{"compound": "the reaction Ru(acac)2(CO)2* + H* → Ru(acac)(CO)2* + Hacac* on Ru(10-15)", "system": "Hacac: acetylacetone (enol), acac: acetylacetonate", "method": "r2SCAN+rVV10//rev-vdW-DF2", "remark": "the same calculation in rev-vdW-DF2 missed its lab check; a lower path, on which other bonds change too, may exist; the barrier may be far too high, as the path may not begin at the reactant's lowest pose; only an estimate, as no saddle converged", "activation energy Ea (reference: reactants adsorbed separately) [eV]": 0.76}